First-principles data

At the r²SCAN level, cubic Zn2Mo3N in #213 shows a formation enthalpy of -0.2 eV per atom.
According to r²SCAN, the (101) surface of FeCo2Al4 in I4/mmm has a specific surface energy of 2.0 J/m2.
At the HSE06, of the electrons alone, at long wavelengths level, trigonal AlSiCN in #156 shows a refractive index (RI) of 2.291 and a n_max − n_min of 0.004.
According to r²SCAN+rVV10, orthorhombic IrY3O in #63 has a volumetric mass density of 7.85 g cm⁻³, an energy above the convex hull of competing phases of 65 meV per atom, an atomization energy per atom of 6.39 eV per atom and a N(EF) of 0.61 per eV per atom.
At the PBEsol level, the cubic PtTi6Sb (100) surface in #200 shows a specific surface energy of 2.0 J/m2.
At the HSE06 level, tetragonal SrLi4N2 in #141 shows a calculated lowest direct bandgap of 2.08 eV and a calculated band gap with SOC of 1.83 eV.
At the r²SCAN level, HfVO4 in P2/c (remark: the magnetic order is undecided) shows a total magnetic moment per atom of 0.0 Bohr magnetons per atom.
At the r²SCAN+rVV10 level, rhombohedral InYS2 in #166 shows an average volume per atom of 25 Å^3/atom.
According to r²SCAN, the rhombohedral InRu5Hf4 (11-23) surface in #166 has an electron work function of 4.1 eV.
At the r²SCAN+rVV10 level, AgAl3As2Se2 in P-4m2 shows a volumetric mass density of 4.38 g cm⁻³, an energy above the convex hull of competing phases of 27 meV per atom and an atomization energy per atom of 3.88 eV per atom.
According to r²SCAN, orthorhombic Al2CdGeN4 in #31 has an average volume per atom of 12 Å^3/atom.
At the r²SCAN+U level, a neutral Mo vacancy defect in monoclinic MoP2O7 in #5 (at the Mo-rich extreme) shows an E_form of 10.2 eV.
According to r²SCAN, the tetragonal Al2ZnSe4 (102) surface in #82 has a specific surface energy of 0.6 J/m2.
At the r²SCANh level, Zn12WMo11O48 in C2 shows a calculated band gap with SOC of 3.44 eV, a volumetric mass density of 5.94 g cm⁻³ and an energy above the convex hull of competing phases of 2 meV per atom.
According to r²SCAN+D4, orthorhombic PrO4N in #54 (remark: 4f moments left out) has a total magnetic moment per atom of 0.0 Bohr magnetons per atom.
According to r²SCAN+rVV10, cubic SnCa2 in #225 has a volumetric mass density of 3.11 g cm⁻³, an energy above the convex hull of competing phases of 25 meV per atom and an atomization energy per atom of 3.39 eV per atom. Measurements on SnCa2 (Pnma) find a density of 3.47 g/cm³ (single crystal, 273 K).
According to HSE06, trigonal YF3 in #165 has a calculated electronic band gap of 10.1 eV.
According to r²SCAN+U+rVV10, the (01-12) surface of Ti2V4O9 in P-3c1 has an ionization energy of 4.1 eV.
According to r²SCAN, orthorhombic IrNiEr in #74 has a formation enthalpy of -0.8 eV per atom.
At the r²SCAN+rVV10 level, AgGe3Te4 in Pm shows a volumetric mass density of 6.75 g cm⁻³, an energy above the convex hull of competing phases of 27 meV per atom, an atomization energy per atom of 3.21 eV per atom and a N(EF) of 0.34 per eV per atom.
According to r²SCAN, a neutral O vacancy defect in tetragonal MoAl2O6 in #136 (at the O-rich extreme) has an E_form of 3.6 eV.
At the the study of a defect (r²SCAN+rVV10, against HSE06's band edges) level, an interstitial Na atom in orthorhombic SnSCNF in #62 shows a formation energy of the defect with the Fermi level at mid-gap, under growth conditions that favour it of 1.64 eV and a ΔEf of the interstitial (EF at mid-gap, μ of the pure element) of -1.27 eV.
According to r²SCAN, the tetragonal SrH2O (101) surface in #129 has an ionization energy of 4.3 eV.
According to r²SCAN, the (114) surface of Y3Cu4Ge4 in Immm has an electron work function of 4.0 eV.